Computed values

Calculations on a surface Pt atom (bonded to 9 Pt, and to C of the adsorbate; 0.2 Å above the adsorbate-free surface's top heavy atom; one of 2 alike) beside the adsorbed product of the step Et* → CH2=CH2* + H* (earlier: Et is adsorbed alone) on adsorbate-free Pt(111) (coverage = 0.94/nm2) with r2SCAN ΔSCF on r2SCAN+rVV10 geometries (remark: the program warned about the relaxation's electronic state; the product may have lower forms) yield a BE(Pt 4f7/2) relative to the Fermi edge with single-line experimental calibration of 71.40 eV, a Pt 4f7/2 CLS relative to the substrate component of 0.34 eV, an initial-state term of ΔEB(Pt 4f7/2) relative to the substrate line of -0.08 eV and a Pt 4f7/2 final-state shift vs. the substrate line of 0.42 eV.